First-principles data

At the DFT-PBEsol level, Ag2Si (R-3m, rhombohedral) shows a volume per atom of 16.8 Å³ per atom. According to DFT-PBEsol, Zn2Ni (P-3m1, trigonal) (remark: without LO-TO splitting) has a maximum zone-center phonon frequency (no LO-TO splitting) of 251 cm⁻¹.